DFT results

formula & space group & functional & formation energy per atom [eV/atom] \\
\hline
rhombohedral KO$_{2}$Tm & R$\bar{3}$m, #166 & OFR2 & -2.63 \\
tetragonal ordered Si$_{0.5}$Ge$_{0.5}$O$_{2}$ & I$\bar{4}$, #82 & SevenNet-l3i5 (machine-learned potential) & -2.20 \\